{"formula": "As1 Pd1 Se1", "sg": "Pbcn", "xc": "r2SCAN+rVV10 with the gap of HSE06, with independent particles", "extinction coefficient κ of the film at a wavelength of 365 nm": 2.22, "real part of the film's complex refractive index at 365 nm": 3.48}
{"formula": "ordered Hf₀.₅Zr₀.₅RhSb", "sg": "P-4m2", "xc": "r2SCAN with the gap of HSE06, with independent particles", "extinction coefficient κ of the film at a wavelength of 365 nm": 3.01, "real part of the film's complex refractive index at 365 nm": 4.16}
{"formula": "Zr2RhIrGeTe", "sg": "Pmm2", "xc": "r2SCAN with the gap of HSE06, with independent particles", "extinction coefficient κ of the film at a wavelength of 365 nm": 2.82, "real part of the film's complex refractive index at 365 nm": 4.39}
{"formula": "Ag1 Mo2 Nb1 Te6", "sg": "P6₃/mcm", "xc": "r2SCAN+rVV10 with the gap of HSE06, with independent particles", "extinction coefficient κ of the film at a wavelength of 365 nm": 1.76, "real part of the film's complex refractive index at 365 nm": 3.61}
{"formula": "Al2 B1 La1 Ru2", "sg": "P4/mmm", "xc": "r2SCAN, with independent particles", "extinction coefficient κ of the film at a wavelength of 365 nm": 2.09, "real part of the film's complex refractive index at 365 nm": 2.70}
{"formula": "Al1 Ga1 Y1", "sg": "P6₃/mmc", "xc": "r2SCAN, with independent particles", "extinction coefficient κ of the film at a wavelength of 365 nm": 2.76, "real part of the film's complex refractive index at 365 nm": 2.65}
{"formula": "Ge1 Si13 Ta3 W4", "sg": "I4mm", "xc": "r2SCAN+rVV10, with independent particles", "extinction coefficient κ of the film at a wavelength of 365 nm": 2.49, "real part of the film's complex refractive index at 365 nm": 3.99}
{"formula": "Hf5FeOs2O", "sg": "P4/mmm", "xc": "r2SCAN, with independent particles", "extinction coefficient κ of the film at a wavelength of 365 nm": 2.82, "real part of the film's complex refractive index at 365 nm": 3.17}
{"formula": "Bi1 Ti1 W8", "sg": "P4/nmm", "xc": "r2SCAN, with independent particles", "extinction coefficient κ of the film at a wavelength of 365 nm": 3.02, "real part of the film's complex refractive index at 365 nm": 3.19}
{"formula": "Sc2Ti4O11", "sg": "Cc", "xc": "r2SCAN with the gap of HSE06, with independent particles", "extinction coefficient κ of the film at a wavelength of 365 nm": 0.00, "real part of the film's complex refractive index at 365 nm": 2.53}
{"formula": "Ge1 Nb1 Si3 W1", "sg": "P4mm", "xc": "r2SCAN, with independent particles", "extinction coefficient κ of the film at a wavelength of 365 nm": 2.62, "real part of the film's complex refractive index at 365 nm": 3.95}
{"formula": "ScIrTe3", "sg": "Pca21", "xc": "r2SCAN, with independent particles", "extinction coefficient κ of the film at a wavelength of 365 nm": 2.27, "real part of the film's complex refractive index at 365 nm": 2.78}
{"formula": "Ag2 Pb2 S1 Te2", "sg": "R-3m", "xc": "r2SCAN+rVV10 with the gap of HSE06, with independent particles", "extinction coefficient κ of the film at a wavelength of 365 nm": 3.19, "real part of the film's complex refractive index at 365 nm": 3.22}
{"formula": "Ni1 P4 Si3", "sg": "Pmc2₁", "xc": "r2SCAN with the gap of HSE06, with independent particles", "extinction coefficient κ of the film at a wavelength of 365 nm": 2.67, "real part of the film's complex refractive index at 365 nm": 3.66}
{"formula": "Al1 Li1 Si1", "sg": "Cmmm", "xc": "r2SCAN, with independent particles", "extinction coefficient κ of the film at a wavelength of 365 nm": 2.69, "real part of the film's complex refractive index at 365 nm": 2.71}
{"formula": "Ag2 La1 O4", "sg": "C2/c", "xc": "r2SCAN with the gap of HSE06, with independent particles", "extinction coefficient κ of the film at a wavelength of 365 nm": 0.72, "real part of the film's complex refractive index at 365 nm": 3.28}
{"formula": "Li1 Nb2 O4", "sg": "Pnnm", "xc": "r2SCAN, with independent particles", "extinction coefficient κ of the film at a wavelength of 365 nm": 1.01, "real part of the film's complex refractive index at 365 nm": 3.06}
{"formula": "Bi2SnS4", "sg": "Pnma", "xc": "r2SCAN with the gap of HSE06, with independent particles", "extinction coefficient κ of the film at a wavelength of 365 nm": 2.21, "real part of the film's complex refractive index at 365 nm": 4.10}
{"formula": "chalcopyrite CdSiSb₂", "xc": "r2SCAN+rVV10 with the gap of HSE06, with independent particles", "extinction coefficient κ of the film at a wavelength of 365 nm": 2.39, "real part of the film's complex refractive index at 365 nm": 3.71}
{"formula": "Re2 Ta1 Ti1", "sg": "P4/mmm", "xc": "r2SCAN, with independent particles", "extinction coefficient κ of the film at a wavelength of 365 nm": 2.72, "real part of the film's complex refractive index at 365 nm": 4.07}
{"formula": "Mn1 Re3", "sg": "P6₃/mmc", "xc": "r2SCAN, with independent particles", "extinction coefficient κ of the film at a wavelength of 365 nm": 3.72, "real part of the film's complex refractive index at 365 nm": 3.24}
{"formula": "bismuth oxytelluride (Bi₂O₂Te)", "sg": "I4/mmm", "xc": "r2SCAN with the gap of HSE06, with independent particles", "extinction coefficient κ of the film at a wavelength of 365 nm": 2.23, "real part of the film's complex refractive index at 365 nm": 3.77}
{"formula": "Sb4TeSe5", "sg": "P21", "xc": "r2SCAN+rVV10 with the gap of HSE06, with independent particles", "extinction coefficient κ of the film at a wavelength of 365 nm": 2.47, "real part of the film's complex refractive index at 365 nm": 3.82}
{"formula": "Ca1 Ir2 Si2", "sg": "I4/mmm", "xc": "r2SCAN, with independent particles", "extinction coefficient κ of the film at a wavelength of 365 nm": 1.76, "real part of the film's complex refractive index at 365 nm": 2.68}